Calculated properties

(102)-oriented Ra4Ta4O11 surface (P4/mmm) by r2SCAN → surface energy 1.18 J/m2
LaHg3 (P6_3/mmc) by r2SCAN → energy of formation -0.51 eV/atom
sodium thioarsenate (Na3AsS4) (I-43m) by r2SCAN+rVV10 → shear modulus 7 GPa, Young's modulus 19 GPa
NaGdTi2O6 (Pmn21) by r2SCAN+U → density 5.55 g/cm³, energy above competing phases 26 meV/atom